According to r²SCAN+rVV10, from the optical spectrum, Sc3SbTe2 (R-3m) has an intraband plasma energy ħω_p of 3.23 eV.
At the r²SCAN, from the optical spectrum level, Sc2ZnN (P63/mmc) shows an intraband plasma energy ħω_p of 3.18 eV.